IGZO (P2/m, #10), pair made of a N-for-O substitution and antisite Zn on the Ga sublattice, Ga and Zn ordered in rows, charge +1, spin 1/2, on the O site with 2 Ga and 2 Zn at a mean 1.99 Å, about Cs symmetry, nucleus: Zn with 4 O at 1.98 to 2.20 Å and 1 N at 2.20 Å, 2.2 Å from the atom with the most spin, mean of 2 alike by DD-PBE0 on HSE06 geometries (remark: this charge is never the stable one; the isotropic part lacks core polarization) → isotropic part of the zinc-67 hyperfine coupling 12.0 MHz, ⁶⁷Zn anisotropic hyperfine constant b (A∥ = a + 2b) 3.73 MHz
densified a-SiO2, one CH4 molecule, at rest in the lowest-energy site of one cell, centered 2.45 Å from the nearest atom of the pristine glass, shortest contact H–O 2.18 Å by r2SCAN+rVV10 (remark: the glass is a bond-switching model) → 7th highest harmonic vibrational wavenumber of the guest in the rigid glass 1350 1/cm, 8th highest harmonic vibrational wavenumber of the guest in the rigid glass 1330 1/cm, 9th highest harmonic vibrational wavenumber of the guest in the rigid glass 1320 1/cm, 10th highest harmonic vibrational wavenumber of the guest in the rigid glass 480 1/cm, 11th highest harmonic vibrational wavenumber of the guest in the rigid glass 320 1/cm, 12th highest harmonic vibrational wavenumber of the guest in the rigid glass 310 1/cm